DFT results

Q: What does r2SCAN+U give for cubic Ba₂CoMoO₆ (Fm3̄m, no. 225) (temp. 300 K)?
A: The third-order force as a percentage of the second-order force for classical thermal displacements is 16, the percentage contribution of four-phonon processes to the scattering of heat-carrying phonons is 8 and the coherences' conductivity κ_C as a percentage of total lattice thermal conductivity is 6.

Q: What does r2SCAN+rVV10 give for orthorhombic Cs₂WS₄ (Pnma, no. 62) (temp. 300 K)?
A: The third-order force as a percentage of the second-order force for classical thermal displacements is 19, the percentage contribution of four-phonon processes to the scattering of heat-carrying phonons is 16 and the coherences' conductivity κ_C as a percentage of total lattice thermal conductivity is 25.

Q: What does r2SCAN+rVV10 give for monoclinic Cs₃AlTe₃ (P2₁/c, no. 14) (temp. 300 K)?
A: The third-order force as a percentage of the second-order force for classical thermal displacements is 26, the percentage contribution of four-phonon processes to the scattering of heat-carrying phonons is 20 and the coherences' conductivity κ_C as a percentage of total lattice thermal conductivity is 47.

Q: What does r2SCAN+rVV10 give for rhombohedral ScCl₃ (R3̄, no. 148) (temp. 600 K)?
A: The third-order force as a percentage of the second-order force for classical thermal displacements is 27, the percentage contribution of four-phonon processes to the scattering of heat-carrying phonons is 27 and the coherences' conductivity κ_C as a percentage of total lattice thermal conductivity is 19.

Task: estimate the r2SCAN result for hexagonal MgO (P6₃mc, no. 186) (temp. 600 K).
Answer: third-order force as a percentage of the second-order force for classical thermal displacements 24, percentage contribution of four-phonon processes to the scattering of heat-carrying phonons 10 and coherences' conductivity κ_C as a percentage of total lattice thermal conductivity 1

Task: estimate the r2SCAN result for orthorhombic Sr₂BN₂F (Pnma, no. 62) (temp. 600 K).
Answer: third-order force as a percentage of the second-order force for classical thermal displacements 25, percentage contribution of four-phonon processes to the scattering of heat-carrying phonons 29 and coherences' conductivity κ_C as a percentage of total lattice thermal conductivity 27

Q: What does r2SCAN give for Gd2HfO5 (Cmcm) (at 600 K)?
A: The third-order force as a percentage of the second-order force for classical thermal displacements is 20, the percentage contribution of four-phonon processes to the scattering of heat-carrying phonons is 10 and the coherences' conductivity κ_C as a percentage of total lattice thermal conductivity is 11.

Task: estimate the r2SCAN result for cubic YSc₃O₆ (Ia3̄, no. 206) (temp. 600 K).
Answer: third-order force as a percentage of the second-order force for classical thermal displacements 19, percentage contribution of four-phonon processes to the scattering of heat-carrying phonons 5 and coherences' conductivity κ_C as a percentage of total lattice thermal conductivity 24